Computed values

SmCoGa4 (Cmcm) was studied in r2SCAN meta-GGA, where its absorptive part of the interband relative permittivity at 0.5 eV equals 45, its absorptive part of the interband relative permittivity at 0.75 eV equals 52, its absorptive part of the interband relative permittivity at 1 eV equals 40, its absorptive part of the interband relative permittivity at 1.25 eV equals 35, its absorptive part of the interband relative permittivity at 1.5 eV equals 27 and its absorptive part of the interband relative permittivity at 2 eV equals 25.